Simulation summary

[DFT-HSE06] La2TeH4 in R-3m, P substituting for Te, 14.3% P (remark: doubtful: the cells may be in different spin or electronic states, so their differences needn't come from the stated change): calculated largest eigenvalue gap in the neighborhood of the Fermi level = 1.900 eV, calculated energy gap between occupied and unoccupied states = 0.549 eV
[M08-SO] Cd6SSe3Te2 in Pm, antimony on the tellurium site (Sb_Te) (site 1 of 2), 1/8 substitution (remark: doubtful: the run may have ended in a false, metastable or unconverged electronic or spin state): calculated largest eigenvalue gap in the neighborhood of the Fermi level = 1.338 eV, calculated energy gap between occupied and unoccupied states = 1.338 eV, total spin magnetic moment of the cell = 3 μB, largest on-site spin moment = 0.604 μB
[DFT-r2SCAN] Ba2UNiO6 in Fm-3m: calculated largest eigenvalue gap in the neighborhood of the Fermi level = 1.253 eV, calculated energy gap between occupied and unoccupied states = 1.253 eV
[DFT-HSE06] InGa3As2Sb2 in Cmm2: calculated largest eigenvalue gap in the neighborhood of the Fermi level = 0.381 eV, calculated energy gap between occupied and unoccupied states = 0.381 eV